Calculated properties

We ran WC on Tl2CdPbS4 (space group I-42m) and found that its hole mass (harmonic mean over directions) is 0.563 m_e.
When CBr$_{4}$ (space group I$\bar{4}$2m) (under 2 GPa pressure) is calculated with SCAN+rVV10, the hole mass (harmonic mean over directions) is 1.099 m_e.
When C$_{18}$H$_{4}$I$_{4}$N$_{4}$S$_{4}$ (space group P$\bar{1}$) (under 6 GPa pressure) is calculated with MS1, the hole mass (harmonic mean over directions) is 1.123 m_e.
We ran GGA-PBEsol on Cs$_{4}$CdZnGe$_{2}$ (space group C2/m) (+1.5% biaxial strain parallel to (001)) (remark: doubtful: the gap is so narrow that the bands may be inverted) and found that its hole mass (harmonic mean over directions) is 0.455 m_e.
We ran DFT-LDA on C2H3N5O2 (space group P212121) (remark: doubtful) and found that its hole mass (harmonic mean over directions) is 4.140 m_e.
We ran mBEEF on PbGeTeO6 (space group P-6c2) and found that its hole mass (harmonic mean over directions) is 0.730 m_e.
We ran r²SCAN on MgGaInSe$_{2}$STe (space group P1) (remark: doubtful) and found that its hole mass (harmonic mean over directions) is 0.378 m_e.
When Al$_{5}$GaSb$_{5}$As (space group P1) is calculated with r²SCAN+D4+SOC, the hole mass (harmonic mean over directions) is 0.190 m_e.
When Sc2CdGeO5 (space group P3m1) is calculated with r²SCAN+rVV10 (remark: doubtful), the hole mass (harmonic mean over directions) is 2.154 m_e.
We ran HSE on AgC$_{2}$N$_{3}$ (space group Cmcm) (-1% strain applied along the [001] axis) (remark: doubtful) and found that its hole mass (harmonic mean over directions) is 1.113 m_e.
When cubic perovskite KMnCl$_{3}$ (-1% biaxial strain parallel to (111)) is calculated with HSE (remark: doubtful), the hole mass (harmonic mean over directions) is 1.028 m_e.
When SnSi$_{4}$O$_{9}$ (space group C2) is calculated with HISS (remark: doubtful), the hole mass (harmonic mean over directions) is 2.572 m_e.